Calculated properties

At the r2SCAN+rVV10 level, the etch step (*N)2(*NH)Si(CH3) + HF(g) + H2O(g) → (*N)2SiF(CH3)···*NH2 + H2O(g) (HF adding across the Si-N back bond (to *NH), with H2O as the proton's relay) on β-Si3N4(0001) with 6.0 NH2 and 6.0 NH per nm² (1.50 nm² cell) (remark: not checked against measurements; a proton is already shared or passed in the adsorbed state) shows a co-adsorption energy of both molecules before reaction (negative if bound) of -1.45 eV.